Simulation summary

* IrIn2 (space group Fm-3m): revTPSS volume 21.1 Å3/atom